First-principles data

amorphous Al2O3 with 7.2×10¹⁴ OH/cm², reaction OH* + AcOH → OAc* + H2O (AcOH = acetic acid), 1.11 nm² cell
functional: rev-vdW-DF2//r2SCAN+rVV10
remark: r2SCAN+rVV10 missed its lab check on barriers; one patch of a glass that a learned potential made; the slab has a lower form
ΔETS (vs. separated reactants): -0.79 eV

amorphous SiO2 with 4.1×10¹⁴ OH/cm², reaction MoF6 → MoF5* + F* at a full inhibitor layer of trimethoxy(propyl)silane (bound by Si(nPr)(OMe)3 + H* → SiC5H13O2* + CH4O; 2.8 per nm²), less one molecule per cell,, 1.45 nm² cell
functional: HSE06-D3(BJ)//r2SCAN+rVV10
remark: not checked against measurements; an unconfirmed saddle; one patch of a glass that a learned potential made; the slab has a lower form
ΔETS (vs. separated reactants): 0.45 eV
barrier height measured from the adsorbed state: 0.98 eV

clean W(110) surface, reaction Hf(OtBu)4 → C16H35HfO4* + H* (by C-H scission; Hf(OtBu)4 = tetrakis(tert-butoxo)hafnium) at a full inhibitor layer of butylphosphonic acid (bound by BuPO3H2 → PC4H10O3* + ½ H2; 5.4 per nm²), less one molecule per cell,, 1.48 nm² cell
functional: r2SCAN+rVV10
remark: not checked against measurements; from a constrained structure, not a true saddle; the reference layer relaxed to a lower form
ΔETS (vs. separated reactants): 3.80 eV
barrier height measured from the adsorbed state: 4.66 eV
shift of the transition-state energy by the inhibitor, inhibited less uninhibited surface, each at its best site: 6.71 eV

clean Ru(0001) surface, reaction Ru(chd)(CO)3 → Ru(chd)(CO)2* + CO* (Ru(chd)(CO)3 = tricarbonyl(1,3-cyclohexadiene)ruthenium) at a full inhibitor layer of butylphosphonic acid (bound by BuPO3H2 → PC4H10O3* + ½ H2; 5.7 per nm²), 1.57 nm² cell
functional: optB88-vdW//r2SCAN+rVV10
remark: not checked against measurements; a surface atom is drawn up, over an unknown barrier; other bonds change too; the reference layer relaxed to a lower form; the top may be a constrained point on the way into the layer
ΔETS (vs. separated reactants): 5.42 eV
shift of the transition-state energy by the inhibitor, inhibited less uninhibited surface, each at its best site: 8.65 eV